Simulation summary

Al_1 on Rh(111); GGA-PBEsol (remark: the same calculation in r2SCAN+rVV10 missed its lab check on barriers); activation energy for adatom hopping along the easiest direction 0.205 eV
Hf_1 on Cu(110); RPBE (remark: the same calculation in r2SCAN+rVV10 missed its lab check on barriers; the adatom is metastable, as it's lower once it enters or rearranges the surface; the adatom is partly embedded, or the surface buckles under it); activation energy for adatom hopping along the easiest direction 0.251 eV; Ed (hopping, second easiest direction) 2.009 eV; barrier for replacement of a surface-layer atom by the adatom (exchange process) 0.024 eV